Within harmonic transition-state theory on RPBE//rev-vdW-DF2, the Langmuir–Hinshelwood step cyclo[C(O)CH2CH2CHCHCH2CH2CH](a) + O(a) → cyclo[C(O)CH2CH2CCHCH2CH2CH](a) + OH(a) over Pt(111) is found to have a log10 of the forward reaction rate per site in s⁻¹ at unit coverages and 200 °C of 2.3, a log10 of the forward reaction rate per site in s⁻¹ at unit coverages and 300 °C of 4.3, a log10 of the forward reaction rate per site in s⁻¹ at unit coverages and 400 °C of 5.7 and a log10 of the reverse rate constant in s⁻¹ at 300 °C, per site at unit coverages of 4.1.
Within transition-state theory on r2SCAN+rVV10, the isolated Zr adatom on Re(0001) at an A step (square microfacet) (remark: this method missed its lab check on barriers) is found to have a rate constant k(25 °C) per path for terrace hops of 1.2e+10 s⁻¹ and a rate constant k(100 °C) per path for terrace hops of 3.3e+10 s⁻¹.
Within DFT-PBEsol, randomly distributed B interstitials in scandium trialuminide (Pm-3m) (2.9 per 100 lattice sites) is found to have a r.m.s. atomic displacement √⟨u²⟩ relative to the lattice sites of 0.06 angstrom, a max. principal strain vs. ideal crystal of equal volume, any cell, ±2 % points of 0.4 %, a mean number of aluminum neighbours around an interstitial of 4 and a mean number of scandium neighbours around an interstitial of 2.
Within HSE06 ΔSCF, an O atom (bonded to 2 Si at 1.61 to 1.65 Å with an angle of 152°; 3.4 Å from the defect's centre; 0.4 Å into the amorphous SiO2 from the interface) at interstitial O (charge 0; 0.7 Å into the Si from the interface) in a stack of SiO2 on Si(110) (remark: atoms' shifts narrowly missed their lab check; one small model of the interface) is found to have an O 1s chemical shift relative to the same atom in the absence of the defect of -0.07 eV.
Within r2SCAN+rVV10, the reaction SiH4(g) → SiH3* + H* (dissociative adsorption; SiH3 goes to the As atom and H to the Ga atom) at two top atoms that face each other across a trough (bare Ga and bare As) on GaAs(110) surface without adsorbates (1.35 nm² cell) is found to have a QTAIM (Bader) charge of the reacting Ga atom at the transition state of 0.82 e, a QTAIM (Bader) charge of the reacting As atom at the transition state of -0.92 e, a QTAIM (Bader) charge of the reacting Si atom at the transition state of 2.53 e and a QTAIM (Bader) charge of the reacting H atom at the transition state of -0.45 e.
Within harmonic transition-state theory on RPBE//rev-vdW-DF2, CHC(O)CC(O)O* dissociation to CHC(O)CCO* + O* at the (100) surface of iridium is found to have a 200 °C forward rate constant, log10(k/s⁻¹) of 6.9, a 300 °C forward rate constant, log10(k/s⁻¹) of 8.0, a 400 °C forward rate constant, log10(k/s⁻¹) of 8.7 and a log10 of the reverse rate constant in s⁻¹ at 300 °C, per site at unit coverages of 9.8.
The band of the O-H stretch of OH bonded to Hf (the highest in wavenumber of 3 such; one mode per cell) at the reacting site after the step O-Hf(C5H5)(OH)2* + H2O → O-Hf(OH)3* + CpH (earlier: HfCp(NMe2)3 binds at O-H and loses NMe2 as HNMe2, then H2O replaces the grafted group's NMe2 with OH, releasing HNMe2 (twice)) on α-cristobalite SiO2(101) slab bearing 4.9 single silanols (≡Si-OH) per square nanometer of surface (1.6 nm² cell) was studied in DFT-PBEsol (remark: not checked against measurements; the product may have lower forms), where its infrared intensity I⊥ (per cell, field perpendicular to the surface plane) equals 54 km/mol.
An O atom (bonded to 3 Ga and 1 Zn at 1.87 to 2.49 Å) in amorphous GaZnO_x (Ga/Zn = 5/1) (defect-free, quenched sample 8) was studied in LAK on r2SCAN geometries (remark: such values missed their lab check; a learned potential made the glass), where its NQCC C_Q for ¹⁷O equals 3.82 MHz.
the aqueous equilibrium [Mg(C6H5O7)(H2O)3]⁻ ⇌ [Mg(C6H5O7)(OH)(H2O)2]²⁻ + H⁺ (ligand, in any protonation state: citrate) was studied in PBE0-D3(BJ)/SMD//B3LYP-D4 with no outer waters and a literature proton hydration energy (remark: the same calculation in ωB97M-V/SMD missed its lab check; the method's mean absolute error on like measurements is 4.1 log units), where its pKa value at 25 °C equals 16.3.
gaseous PdCpF (name: (cyclopentadienyl)fluoropalladium) was studied in binary-encounter-Bethe (BEB) theory on G0W0 levels//ωB97X-D3(BJ) (remark: not checked against measurements; a ground state's spin is unsure), where its Maxwellian electron-impact ionization rate coefficient at Te = 2 eV equals 5.6e-16 m³/s, its Maxwellian electron-impact ionization rate coefficient at Te = 3 eV equals 4.1e-15 m³/s, its Maxwellian electron-impact ionization rate coefficient at Te = 5 eV equals 2.5e-14 m³/s and its Maxwellian electron-impact ionization rate coefficient at Te = 10 eV equals 1.3e-13 m³/s.
Within r2SCAN molecular dynamics, the recoil ejection of HfBr2 from the surface of bromine-modified monoclinic HfO2(-111) (formerly bare, O substituted by 2 Br, 3.1 per nm²) (kick along the outward normal to the group HfBr2 as a whole with ligands that it shared with its neighbours, which has 4 Hf-O and 3 Br-Hf bonds to the surface and whose Hf lies 2.50 Å below the highest atom, 1.31 nm² cell at 0 K, one trajectory after a recoil of 30.62 eV, the departing fragment being the kicked atoms with any ligands that hung on them, less any that have broken away) is found to have a drag-back force on the escaping fragment at 312.98 fs of -0.03 eV/Å.
Within ωB97M(2) with measured sublimation enthalpies and rev-vdW-DF2's formation energy of the solid, the reaction Ti(N(CH3)2)3Cp(g) + 2 SiHCl3(g) + 8 H2(g) → TiSi2(s) + 3 HCN(g) + 8 CH4(g) + 6 HCl(g) (remark: the same calculation in ωB97M-V missed its lab check) is found to have an enthalpy change of the reaction at 298 K of 1.87 eV.
A surface O atom (bonded to 2 Zr, and to Si of the adsorbate; 0.1 Å above the adsorbate-free surface's top heavy atom) beside intact adsorbed SiH(NMe2)3 on clean monoclinic ZrO2(-111) surface (coverage 0.75 per nm²) was studied in r2SCAN on r2SCAN+rVV10 geometries, where its net Bader charge of the oxygen atom in the ground state equals -1.48 e and its Bader atomic charge q(O) in the core-hole final state, hole charge counted equals -0.88 e.
Within DFT-HSE06, an oxygen-site vacancy next to an arsenic-for-germanium substitution in rutile germanium oxide (P42/mnm) (charge 0, spin 1/2, about Cs symmetry, nucleus: O with 1 As at 1.90 Å and 2 Ge at 1.90 to 1.95 Å, 4.38 Å from the atom with the most spin) (remark: this charge is never the stable one) is found to have a ¹⁷O HFC principal value Aii (lowest in magnitude) of -14.1 MHz, an oxygen-17 hyperfine interaction tensor eigenvalue with the middle absolute value of -14.4 MHz, a largest-magnitude principal value of the ¹⁷O hyperfine tensor of -23.4 MHz and a core contribution to the ¹⁷O Fermi contact term of 2.14 MHz.
Within RPBE//rev-vdW-DF2, CH4 on Ni-terminated δ-Ni2Si(100) (b < a < c setting) with 7.6 CH3 nm⁻² preadsorbed (1.05 nm² cell) (remark: the same calculation in rev-vdW-DF2 missed its lab check on clean surfaces; the search may have missed a lower arrangement of the layer) is found to have a chemisorption or physisorption energy (negative if bound) of 0.04 eV and an E_ads − E_ads(clean surface), positive if weaker of -0.04 eV.
Within r2SCAN with semicore states, an In atom (bonded to 6 O at 2.09 to 2.36 Å) in amorphous In-Ga oxide (In:Ga = 1:2) (defect-free, quenched sample 8) (remark: such values missed their lab check, which had only other elements; a learned potential made the glass) is found to have a ¹¹⁵In nuclear quadrupole coupling constant (C_Q) of -185 MHz.
Within r2SCAN+rVV10//rev-vdW-DF2, MoH2Cp2* → MoH2(Cp)* + (Cp)* on Mo(321) at a H precoverage of 10.8 nm⁻² (1.67 nm² cell) (remark: the same calculation in rev-vdW-DF2 missed its lab check on clean surfaces' barriers; an adsorbate's ring lies on the surface, and has nearly left its metal) is found to have an activation energy from the adsorbed reactant of 0.03 eV.
Within ωB97X-D3(BJ), the transition state of the gas-phase ligand exchange Hf(N(CH3)2)4 + SiH(CH3)3 → HfH(N(CH3)2)3 + Si(CH3)3(N(CH3)2) (singlet path) is found to have an imaginary frequency magnitude of 56 1/cm, an additional inter-reactant Hf–Si bond distance of 2.98 angstrom, a Hf-Si MBO (additional reactant–reactant bond) of 0.21 and a sum of Hirshfeld charges on the atoms of the first reactant of 0.07 e.
gaseous Cr(CO)4(NH3) (name: amminetetracarbonylchromium) was studied in PBE0-D3(BJ)//ωB97X-D3(BJ) (remark: not checked against measurements; the double hybrid and the other functionals disagree; a ground state's spin is unsure), where its adiabatic ionisation energy equals 6.83 eV.
A sulfur-for-oxygen substitution in β-gallia (threefold (two octahedral Ga neighbors) O site, charge +2, S relaxed off the site, no free-carrier scattering, 1e20 defects/cm³, averaged over directions) was studied in r2SCAN + T-matrix and Boltzmann transport (remark: this method missed its lab check on dopants that give free carriers; the defect's scattering is probably a little low; probably a little high, from the phonon mesh), where its drop in κ_lat at room temperature equals 22 % and its Δ(1/κ) at room temperature equals 15 m K/kW.
an extra Nb atom in amorphous W36Si14N50 (relaxed from the largest voids, mean over sites) was studied in RPBE on r2SCAN geometries (remark: the same calculation in r2SCAN missed its lab check; a learned potential made the glass; the electronic state varies in some hops; other atoms move most in some hops; single hops understate the barrier to diffusion), where its lowest single-hop migration barrier equals 1.45 eV and its solution energy at the saddle point of the lowest-barrier hop, relative to bulk Nb equals 0.82 eV.
gaseous CoCp(C2H4)2 (name: (cyclopentadienyl)bis(ethylene)cobalt) was studied in binary-encounter-Bethe (BEB) theory on Hartree-Fock orbitals with an ωB97M-V threshold (remark: not checked against measurements), where its total electron-impact ionization cross section at 8 eV equals 0.135 Å².
a single Ni adatom on uncoated InP(110) was studied in HSE06//r2SCAN+rVV10 (remark: the same calculation in r2SCAN+rVV10 missed its lab check on barriers; the adatom is metastable, as it's lower once it enters or rearranges the surface; it lies within the top layers, so is no ordinary adatom), where its lowest hopping diffusion barrier equals 0.555 eV and its surface migration energy by the hopping mechanism, second easiest direction equals 1.067 eV.
Within r2SCAN+rVV10, the reaction Si-C + HCl → Si-Cl + H-C of one molecule with one Si-C bond in hydrogenated amorphous silicon carbide (a-SiC:H, 42 at.% H, Si40C44H60 cell) (at one 1.88 Å bond picked for a low transition state, with the attacked Si bonded to 3 C and 1 Si, and the leaving C to 2 H and 2 Si at angles of 111°, 111° and 112° to the bond) (remark: the glass is a bond-switching model) is found to have a ZPE(pre-reaction complex) − ZPE(free molecule) − ZPE(empty glass) of 0.05 eV, a ZPE correction to the barrier measured from the separated reactants (free gas and empty glass) of 0.02 eV and a ΔZPE of reaction (vs. free molecule + bare glass) of 0.15 eV.